DFT results

Compound, Symmetry, Case, Theory, ΔHf [eV/atom]
tetragonal Al2 Mg1 S2 Se2, No. 81, 2/2 SL, PET-OMAD-S (machine-learned potential), -1.07